Calculated properties

We ran PBEsol on the (001) surface plane of monoclinic CoRuSi2 (space group P21) (9.1 Å thick film) and found that its surface energy is 2.10 J/m².

When the (110) surface plane of orthorhombic Ni2PdPt (space group Pmmm) (6.5 Å thick film) is calculated with PBE, the net magnetic moment is 0.62 μB per atom.

When the (10-10) surface plane of hexagonal AlNZr2 (space group P63/mmc) (11.2 Å thick film) is calculated with PBEsol, the surface energy is 2.40 J/m².

We ran PET-OMat-S (machine-learned potential) on a neutral missing N atom (v_N) in orthorhombic BN (boron nitride) (space group Cmc21) (-3% biaxial (10-10) strain, 32-atom supercell, N-rich conditions) and found that its formation energy is 5.16 eV.